Calculated properties

At the HSE06 level, an As vacancy near the heterointerface of Al0.25Ga0.75As grown pseudomorphically on GaAs(001) (7.8 Å from interface 2 on the Al0.25Ga0.75As side, at a site with 1 Al and 3 Ga nearest neighbours) (remark: one site in one model; a metastable level; not converged with the cell's size; this method missed its lab check; includes rebonding) shows a vertical CTL from q = -1 to q = -2 with respect to the GaAs VBM of 1.60 eV, an energy gained by relaxing the defect in charge state -2 from the geometry of charge state -1 of 0.45 eV, a vertical CTL from q = -2 to q = -1 with respect to the GaAs VBM of 0.71 eV, an energy gained by relaxing the defect in charge state -1 from the geometry of charge state -2 of 0.44 eV and a mass-weighted structural difference between the equilibrium geometries in charge states -1 and -2 of 11.0 amu^½ Å.
At the HSE06 level, a regular As-As bond near the Al2O3/As-terminated GaAs(001) interface (1.5 Å into the GaAs from interface 2, the lower As-terminated (001) face of GaAs against Al2O3, at a site bonded to 1 Al + 1 As + 2 Ga) (remark: one site in one model; one charge is only metastable; a lower state of another sort isn't counted; a charge may be bound only by the small cell; this method missed its lab check) shows a vertical CTL from q = -1 to q = 0 with respect to the GaAs VBM of 0.90 eV, an energy gained by relaxing the defect in charge state 0 from the geometry of charge state -1 of 0.37 eV and a mass-weighted structural difference between the equilibrium geometries in charge states 0 and -1 of 3.9 amu^½ Å.